[r2SCAN+rVV10 on rev-vdW-DF2 geometries] pristine Al(111), ordered monolayer of the phosphonic acid C11H25O4P (R-PO(OH)2 → RPO3H* + ½ H2, R = 11-hydroxyundecyl) (remark: not checked against measurements; a thicker slab binds a little more weakly; a small difference, which magnifies errors): energy change per molecule added on taking the packing density from 3.63 to 4.15 per nm² (negative if energy is released) = -3.5 eV, energy change per molecule added on taking the packing density from 4.15 to 4.84 per nm² (negative if energy is released) = -3.2 eV